Calculated properties

HSE06+D3(BJ) run on PdPtIn2F12 (space group C2/m) (remark: doubtful: a missing or small moment may come from starting with too little spin, or none) finished: calculated energy band gap = 1.04 eV
SevenNet-0 (machine-learned potential) run on tetragonal Ti2Ag3 (space group P4/nmm, no. 129) finished: formation energy per atom = 0.01 eV per atom
hybrid DFT (HSE06) run on monoclinic Pt5Sn (space group C2/m, no. 12), (1 0 0)-oriented surface, 4.2 Å film finished: E_vac − EF = 5.05 eV
DFT (PBEsol) run on tetragonal NaLiPo (space group P4/nmm, no. 129), point defect Cd_Li, 1 in 8 finished: calculated largest gap near EF = 0.592 eV, calculated gap between the highest occupied and lowest unoccupied levels = 0.000 eV
hybrid DFT (HSE06) run on monoclinic Al6P3AsSb2 (space group Pm, no. 6), point defect P_Al[0] (site 5 of 6), 24-atom cell, from the pure elements (remark: doubtful: it includes the strain energy of another functional's geometry) finished: formation energy = 3.06 eV
DFT (PBEsol) run on CaLaPt4In2 (space group P-6m2), (11-20) surface, 11.5 Å film finished: E_vac − EF = 3.81 eV
hybrid DFT (HSE06) run on monoclinic Ti4Ir4Si3Ge (space group Pm, no. 6) finished: calculated energy band gap = 0.00 eV
PET-OMat-S (machine-learned potential) run on orthorhombic InS, point defect Ir_In, 1 in 16 (remark: doubtful: it relaxed to a cell whose proportions differ from the given one's by over 8%) finished: ΔE_sub = 1.50 eV
hybrid DFT (HSE06) run on tetragonal ordered ZnS0.75Te0.25 (space group P-4m2, no. 115), point defect V_Te[0], 32-atom cell, from the pure elements (remark: doubtful: it includes the strain energy of another functional's geometry) finished: formation energy = 2.74 eV
r²SCAN+rVV10 run on monoclinic Li2PbSnS2Se2 (space group C2, no. 5), point defect Sb_S, 1 in 8 finished: calculated largest gap near EF = 0.535 eV, calculated gap between the highest occupied and lowest unoccupied levels = 0.535 eV
PET-OMat-S (machine-learned potential) run on Ti2ZnAl (space group P4/mmm) finished: arithmetic mean of the Voigt and Reuss shear moduli = 52.43 GPa, Hill-averaged Young's modulus = 134.9 GPa, c11 = 149.0 GPa, c12 = 78.43 GPa, c13 = 87.15 GPa, c33 = 146.7 GPa
r²SCAN+SOC run on anti-CdI2-type Ti2O, point defect Al_Ti, 1 in 18 finished: density of states within about 0.4 eV of the Fermi energy = 0.336 states/eV per atom